AlAuF12Pt2 in #2
functional: DFT (r2SCAN)
remark: doubtful
CBM effective mass: 3.60 mₑ